We ran HSE06 on BaTiWO6 (P312) and found that its compression modulus is 99 GPa.